Within HISS, Ga-on-Si substitution near the Si3N4/polar Al0.25Ga0.75N interfaces (5.0 Å into the amorphous Si3N4 from interface 2, the N face, (000-1), of Al0.25Ga0.75N against Si3N4, at a site bonded to 4 N) (remark: one site in one model; the same calculation in HSE06 missed its lab check) is found to have a defect transition level (0/-1) above EV of Al0.25Ga0.75N of 2.72 eV.